gas-phase reaction Y(hmds)3 → Y(hmds)2 + hmds, hmds: bis(trimethylsilyl)amido by ωB97M(2)//PBE0-D3(BJ) (remark: not checked against measurements; the functionals disagree widely) → bond-breaking enthalpy at 298 K 502.8 kJ/mol